Calculated properties

r²SCAN+rVV10 with HSE06 band edges predicts that P on Te's site in trigonal Te (space group P3121) (with the pure elements as reservoirs) (remark: an unsure finite-size correction; not checked against measurements) has a defect formation energy at mid-gap of 0.79 eV and a preferred defect charge q with the electron chemical potential at mid-gap of -1 e.
RPBE gives W_5 cluster on the clean Ti-terminated TiN(111) surface (lowest total energy among the structures sampled, no cluster-surface reaction) (remark: the same calculation in r2SCAN+rVV10 missed its lab check; the slab's magnetism may be an artefact) an E_form per atom (vs. bulk metal) of 1.36 eV, a binding energy per atom relative to free atoms (positive = bound) of 6.30 eV and a reaction energy for dissociation into adsorbed fragments of 3 and 2 atoms of 1.33 eV.
LAK ΔSCF on r²SCAN geometries predicts that an O atom (of a hydroxyl; neighbours Zn at 2.01 Å (which has 5 O), Zn at 2.05 Å (4 O), Zn at 2.12 Å (5 O); H at 0.976 Å; 0.98 Å from the defect) at an O vacancy holding two H (charge +2; as one H on metal and a hydroxyl; the missing O was bonded to 4 Zn; nearest metals Zn at 2.0 Å, Zn at 2.3 Å, Zn at 2.3 Å, Zn at 2.3 Å and Zn at 3.5 Å) in amorphous In-Ga-Zn-O (In:Ga:Zn = 1:1:4) (remark: a learned potential made the glass; without the cell's charged background, about 0.2 eV higher per unit of positive charge) has an O 1s binding energy relative to the average for oxygen in the defect-free film of 1.82 eV.
PBEsol on r²SCAN+rVV10 geometries predicts that a V_Al–O_N defect pair at the 180° domain wall on the (11-20) plane of wurtzite AlN (armchair inversion DW, two-site defect carrying charge -2 at (0.333, 0.667, 0) and (-0.333, 0.333, 0) in the high-symmetry nonpolar cell, 1 per 107 Å² of DW) (remark: not checked against measurements; uncorrected for its images' field, which can attract the wall) has a binding energy between defect and domain wall, E_b > 0 for attraction of 0.414 eV and a magnitude of the defect energy difference between the two domains of 0.000 eV.